Calculated properties

[r2SCAN + SOC] Zr2BrCl3 (P-6m2, #187): VB spin splitting = 59 meV, spin splitting Δ_CB = 7 meV
[r2SCAN + SOC] Rb2CeUO6 (Fm-3m, #225): VB spin splitting = 0.00 meV, α (VB spin splitting) = 0.00 eV Å, spin splitting Δ_CB = 0.00 meV, spin-splitting strength α in the conduction band = 0.00 eV Å
[r2SCAN + SOC] GaAlSeS (P3m1, #156): VB spin splitting = 0.00 meV, spin splitting Δ_CB = 0.00 meV
[r2SCAN + SOC] LiRa2AtO6 (Fm-3m, #225): VB spin splitting = 0.00 meV, α (VB spin splitting) = 0.00 eV Å, spin splitting Δ_CB = 0.00 meV, spin-splitting strength α in the conduction band = 0.00 eV Å